Simulation summary

orthorhombic Cr5Si (chromium silicide) (Cmmm, #65) by RPA@r2SCAN → energy of formation -0.1 eV/atom